Calculated properties

Sr₂Ag₃Au (No. 8)
functional: r²SCAN
L* (CIELAB colour): 83
a* (CIELAB colour): -3
colour coordinate b*: 1
metric chroma C*ab: 3

ZrGaSb (Fdd2)
functional: r²SCAN
DOS at the Fermi level (SOC included): 0.31 per eV per atom

YbBiO₂I (No. 11)
functional: r²SCAN
E_form: -1.95 eV per atom

La₂Au₂As₃ (No. 12)
functional: r²SCAN
C11: 109 GPa
C12: 35.4 GPa
C13: 57.6 GPa
C22: 149 GPa
C23: 67.1 GPa
C33: 124 GPa

RbBe₂F₅ (No. 5)
functional: r²SCAN
m*_DOS (electrons): 0.59 mₑ
Nc at 300 K: 1.1e+19 cm⁻³
ΔE to next CB: 3.09 eV
mh*: 9.5 mₑ
hole DOS effective mass: 15 mₑ
effective density of states in the valence band at 300 K: 1.4e+21 cm⁻³

Ca3Cu2Zn (P4/mmm)
functional: r²SCAN
imaginary part of the dielectric constant due to interband transitions at 3 eV: 6.6
imaginary part of the dielectric constant due to interband transitions at 5 eV: 3.5

Rb2BiWO4(PO4) (Ibca)
functional: r²SCAN
W 5d orbital occupancy per atom: 3.2
mean energy of the filled tungsten 5d states measured from the valence band edge: -3.67 eV
P 3p orbital occupancy per atom: 1.0
mean energy of the filled phosphorus 3p states measured from the valence band edge: -4.68 eV
O 2p orbital occupancy per atom: 5.0
mean energy of the filled oxygen 2p states measured from the valence band edge: -2.30 eV

Rb₆Sn₂S₇ (No. 19)
functional: r²SCAN+rVV10
first-order pressure coefficient of the electronic gap: 63.4 meV/GPa
calculated band-gap deformation potential dE_g/d ln V: -1.24 eV
calculated volume deformation potential of the minimum direct band gap: -1.24 eV
B: 19.6 GPa

Y₂ZnRhO₆ (No. 14)
functional: r²SCAN
effective electron mass in the b direction: 6.5 mₑ
me* (20° from [101]): 28 mₑ

CaYPd₅P₂ (No. 123)
functional: r²SCAN
Ca-site Vzz: 0.59 ×10²¹ V/m²
asymmetry parameter of the electric field gradient at Ca: 0.00
magnitude of the Ca quadrupole coupling constant: 0.580 MHz
maximum calcium nuclear quadrupole resonance (NQR) frequency: 0.124 MHz
Y-site Vzz: -5.68 ×10²¹ V/m²
asymmetry parameter of the electric field gradient at Y: 0.00

ZrIrSi (No. 189)
functional: r²SCAN
imaginary part of the dielectric constant due to interband transitions at 3 eV: 18
imaginary part of the dielectric constant due to interband transitions at 5 eV: 11

BaYOsO₆ (No. 149)
functional: HSE
calculated minimum vertical gap between the valence and conduction bands: 1.45 eV

C16H14CdN6 (P21/c)
functional: r²SCAN+rVV10
H 1s orbital occupancy per atom: 0.7
mean energy of the filled hydrogen 1s states measured from the valence band edge: -6.38 eV

NbAlB (No. 63)
functional: r²SCAN
imaginary part of the dielectric constant due to interband transitions at 0.5 eV: 23
imaginary part of the dielectric constant due to interband transitions at 0.75 eV: 18
imaginary part of the dielectric constant due to interband transitions at 1 eV: 13
imaginary part of the dielectric constant due to interband transitions at 1.25 eV: 9.6
imaginary part of the dielectric constant due to interband transitions at 1.5 eV: 10
imaginary part of the dielectric constant due to interband transitions at 2 eV: 13

C₁₈H₁₆N₂PtS₂ (No. 9)
functional: r²SCAN+rVV10
energy separation between the two highest valence bands: 0.00 eV

Mg₂MnSc₃S₈ (No. 12)
functional: r²SCAN
net magnetization: 0.29 μB/atom